Formula & System & Method & Remark & Quadrupole coupling C_Q of ⁶⁷Zn [MHz] \\
\hline
underdense amorphous InGaZnO$_{4}$ of density 4.75 g/cm³ & Zn atom (bonded to 4 O; 3.52 Å from the defect) at an O vacancy (charge +2; the missing O was bonded to 1 In, 1 Ga and 1 Zn; nearest metals Zn at 1.7 Å, In at 2.3 Å, Ga at 2.3 Å, Ga at 3.3 Å and Zn at 3.5 Å) & HSE06 on r2SCAN geometries & such values missed their lab check; a learned potential made the glass & -33.1 \\